Computed values

Crystal, Case, Theory, Shortest O–In bond length [angstrom], Maximum bond distance r_max(O–In) [angstrom]
pristine bixbyite-type In2O3(111), surface O atom (bonded to 3 In; 0.4 Å below the surface's top heavy atom; one of 3 alike), r2SCAN+rVV10, 2.10, 2.15